Simulation summary

| formula | space group | system | theory | remark | result |
|---|---|---|---|---|---|
| Cr1 Hf3 N4 | R-3m | - | SCAN+rVV10 | - | D(E) averaged from about 0.2 eV below to about 0.2 eV above EF 0.243 states/eV per atom; spin polarization near the Fermi level -21.89 %; largest on-site spin moment 2.208 Bohr magnetons |
| ZrTaNi2Ge4 | P4mm | +1.2% shear strain between [001] and [100] | DFT-PBEsol | - | D(E) averaged from about 0.2 eV below to about 0.2 eV above EF 0.752 states/eV per atom; E_strain 0.747 meV per atom; shear stress component 1.314 GPa |
| Ba1 Fe2 O6 Sr1 | P4/mmm | under +2.25% shear between [001] and [100] | OFR2 | - | D(E) averaged from about 0.2 eV below to about 0.2 eV above EF 0.217 states/eV per atom; largest on-site spin moment 2.996 Bohr magnetons |
| La1 Pd2 Zn2 | I4/mmm | - | PBEsol+SOC | - | D(E) averaged from about 0.2 eV below to about 0.2 eV above EF 0.484 states/eV per atom |
| Lu6MnAs2 | P-62m | on the lattice of Sc6MnAs2 | DFT-r2SCAN | - | D(E) averaged from about 0.2 eV below to about 0.2 eV above EF 0.648 states/eV per atom |
| La2PdNiSb2 | P-6m2 | - | AM05 | - | D(E) averaged from about 0.2 eV below to about 0.2 eV above EF 0.575 states/eV per atom |
| Ag9 Pt1 | Pmmm | - | MGGAC | doubtful: the k-mesh, or the interpolation on it, may be too coarse | D(E) averaged from about 0.2 eV below to about 0.2 eV above EF 0.295 states/eV per atom |
| ordered Hf0.8Zr0.2Ag | P4/mmm | - | HSE12s | doubtful | D(E) averaged from about 0.2 eV below to about 0.2 eV above EF 0.891 states/eV per atom |
| O2 Te1 Tm2 | P-3m1 | - | PBEsol+U | doubtful: the run may have ended in a false, metastable or unconverged electronic or spin state | D(E) averaged from about 0.2 eV below to about 0.2 eV above EF 0.965 states/eV per atom; spin polarization near the Fermi level -87.95 %; largest on-site spin moment 1.785 Bohr magnetons |
| Ba1 O3 Tl1 | Pm-3m | - | optB88-vdW | - | D(E) averaged from about 0.2 eV below to about 0.2 eV above EF 0.716 states/eV per atom |
| Ag5 In2 | P-1 | - | DFT-r2SCAN | - | D(E) averaged from about 0.2 eV below to about 0.2 eV above EF 0.267 states/eV per atom |
| Ge2 Mo2 W1 | P4/mbm | - | DFT-PBEsol | - | D(E) averaged from about 0.2 eV below to about 0.2 eV above EF 0.774 states/eV per atom; arithmetic mean of the Voigt and Reuss shear moduli 80.33 GPa; isotropic Young's modulus in the Voigt–Reuss–Hill (VRH) scheme 216.1 GPa; single-crystal elastic constant C11 306.4 GPa; single-crystal elastic constant C12 218.7 GPa; single-crystal elastic constant C13 181.1 GPa |